First-principles data

4H-SiC [P63mc], Mg on Si's site next to Sc on Si's site, 4H polytype, charge +1, spin 2, on the hexagonal site of Si and the quasi-cubic site of Si, about Cs symmetry, nucleus: C with 4 Si at 1.87 to 1.90 Å, 2.8 Å from the atom with the most spin, mean of 2 alike
functional: DD-PBE0 on HSE06 geometries
remark: the ground state is unsure
¹³C isotropic hyperfine parameter a_iso: 3.83 MHz
¹³C anisotropic hyperfine parameter b (A∥ = a + 2b): 1.85 MHz
spin density integrated over the atom's Voronoi cell: 0.070 electrons